When In<sub>6</sub>Sb<sub>2</sub>AsP<sub>3</sub> in P31m is calculated with PBE, the B<sub>0</sub> is 47 GPa. When SnCd<sub>2</sub>GeO<sub>6</sub> in R3 is calculated with PBEsol, the elastic modulus C<sub>33</sub> is 195.1 GPa, the elastic modulus C<sub>44</sub> is 77.09 GPa, the max. Γ phonon freq. (computed cell) is 704.1 cm^-1, the isotropic Poisson ratio (VRH) is 0.296, the aggregate compressional wave velocity V<sub>P</sub> is 6.074 km/s and the transverse wave speed c<sub>T</sub> in a polycrystalline solid is 3.270 km/s. When Al<sub>2</sub>CdSc<sub>4</sub>Mg in R-3m is calculated with r²SCAN, the DOS within ~0.4 eV of E<sub>F</sub> is 0.646 states/eV per atom. When a neutral missing tungsten atom in WTaS<sub>4</sub> in P-3m1 (36-atom cell) is calculated with PBE+D3(BJ), the DOS within ~0.4 eV of E<sub>F</sub> is 0.372 states/eV per atom. When a freestanding sheet of ScSbSeTe<sub>2</sub> is calculated with PBEsol (remark: doubtful), the conduction band minimum below the vacuum level is 4.92 eV. When a neutral Te-on-Se antisite (site 2 of 3) in Hf4S2Se3Te3 in P3m1 (36-atom cell, from the pure elements) is calculated with MACE-MPA-0 (machine-learned potential) (remark: doubtful: it includes the strain energy of another functional's geometry), the energy of formation is 0.98 eV. We ran SCAN on AgLi in I4<sub>1</sub>/amd (remark: doubtful: it includes the strain energy of another functional's geometry) and found that its E<sub>f</sub> is -0.18 eV atom⁻¹. When NbTaNa<sub>2</sub>O<sub>6</sub> in R3 is calculated with PBE, the theoretical band-gap energy is 2.69 eV. When tin on the lithium site in Heusler InAg<sub>2</sub>Li (1 in 8) is calculated with MACE-MPA-0 (machine-learned potential), the substitutional energy is 1.14 eV. When Cd<sub>2</sub>HgS<sub>2</sub>Se (11-20) in P3m1 (8.4 Å film) is calculated with PBE+D3(BJ), the ionization energy is 5.68 eV. When HfZrTi2O8 in C222 is calculated with PBE, the max. Γ phonon freq. (computed cell) is 820.9 cm^-1. We ran PBEsol on Al<sub>4</sub>PN<sub>2</sub>As in Amm2 and found that its E<sub>f</sub> is -0.68 eV atom⁻¹. We ran PBE+D3(BJ) on ZnTa<sub>2</sub>S<sub>4</sub> in P-3m1 (remark: doubtful) and found that its DOS within ~0.2 eV of E<sub>F</sub> is 0.154 states/eV per atom. When Al<sub>2</sub>NiPt (100) in Pmn2<sub>1</sub> (4.1 Å film) is calculated with PBE, the average nearest-neighbor distance is 2.488 Å, the height difference between the highest and lowest nuclei in the film is 2.119 Å and the minimum interatomic distance is 2.447 Å. We ran PBEsol on the (100) surface of D022 VPt3 in I4/mmm (3.8 Å film) and found that its surface energy per unit area is 2.49 J m-2. When Cu<sub>4</sub>NiCo in R-3m is calculated with PBEsol, the DOS within ~0.4 eV of E<sub>F</sub> is 1.074 states/eV per atom, the degree of spin polarisation around E<sub>F</sub> is -45.34 % and the maximum spin magnetic moment on a single atom is 1.429 Bohr magnetons. We ran HSE06 on a freestanding sheet of GeSb<sub>2</sub>Se<sub>2</sub>Te<sub>2</sub> in R3m (2 layers) and found that its theoretical band-gap energy is 0.31 eV. We ran PBEsol on Se substituting for S in β-HgS in F-43m (1 in 16) and found that its unit cell dimension a is 5.899 Å, its ⟨d<sub>NN</sub>⟩ (dopant site, 4-fold coordination) is 2.643 Å and its relative change in volume per atom is 0.803 %. We ran PET-OMat-S (machine-learned potential) on P substituting for Te in SnGeSTe in R3m (1 in 7) and found that its substitutional energy is 0.53 eV. We ran optB88-vdW on Bi3Se4 in R-3m (remark: doubtful) and found that its DOS within ~0.4 eV of E<sub>F</sub> is 0.368 states/eV per atom. When Na<sub>2</sub>Sb<sub>2</sub>Te<sub>3</sub>Se in Pm is calculated with MACE-MPA-0+D3(BJ) (machine-learned potential), the E<sub>f</sub> is -0.52 eV atom⁻¹. We ran r2SCAN+D3(BJ)-ATM on a neutral tellurium antisite on the selenium site (site 1 of 2) in a sheet of MoSeTe (36-atom cell) (remark: doubtful) and found that its ionization energy is 5.11 eV. When BiSnCuAu in P3m1 is calculated with PBE, the V/N is 23.0 Å³/atom. We ran PBE on mercury on the gallium site (site 2 of 4) in AlGa<sub>4</sub>InSb<sub>6</sub> in P3m1 (1 in 12) (remark: doubtful) and found that its total spin moment per cell is 0.260 Bohr magnetons and its maximum spin magnetic moment on a single atom is 0.010 Bohr magnetons. We ran PBE on Al<sub>2</sub>CuIr (110) in P4/mmm (12.6 Å film) and found that its workfunction is 4.64 eV. We ran HSEsol on CuAgBr<sub>2</sub> (11-20) in R3m (8.4 Å film) and found that its theoretical smallest direct gap is 2.401 eV. We ran r²SCAN on a neutral missing osmium atom in pyrite-type OsSe<sub>2</sub> (24-atom cell) (remark: doubtful) and found that its DOS within ~0.4 eV of E<sub>F</sub> is 0.339 states/eV per atom. We ran r²SCAN on Mo<sub>6</sub>C<sub>5</sub> (110) in C2/m (4.4 Å film) and found that its surface energy per unit area is 2.26 J m-2. When a thin film exposing the (110) face of Al<sub>2</sub>NiCo (about 10 Å thick) is calculated with r²SCAN, the DOS within ~0.2 eV of E<sub>F</sub> is 0.441 states/eV per atom, the degree of spin polarisation around E<sub>F</sub> is 13.19 % and the maximum spin magnetic moment on a single atom is 1.073 Bohr magnetons. We ran PBE on VMnO<sub>4</sub> (001) in P2<sub>1</sub>/c (4.9 Å film) and found that its average nearest-neighbor distance is 1.772 Å, its height difference between the highest and lowest nuclei in the film is 4.252 Å and its minimum interatomic distance is 1.731 Å. We ran r²SCAN on Cd<sub>5</sub>SSe<sub>4</sub> in Imm2 and found that its electron effective mass m* is 0.10 m0. When IrSbS (100) in Pmn2<sub>1</sub> (5.8 Å film) is calculated with HSE06 (remark: doubtful: the step to a band edge, which was taken from another method's bands, may not hold here), the workfunction is 4.94 eV.